Calculated properties

We ran DFT-PBEsol on HfN4Ti2Zr3 in Cm and found that its ΔH_f is -1.66 eV/atom.

We ran r²SCAN+rVV10 on HfMoSe8Zr2 in C2/m and found that its ΔH_f is -1.23 eV/atom.